Within r²SCAN, ZrRhGe in F-43m is found to have a density ρ of 7.78 g cm⁻³, an energy above the lowest-energy combination of other phases of 210 meV per atom, a cohesive energy of 5.80 eV per atom and a Fermi-level density of states of 1.66 per eV per atom.
Within r²SCAN, LiTi3O4 in I4/mmm (remark: the magnetic order is undecided) is found to have a magnetization M of 0.0 Bohr magnetons per atom.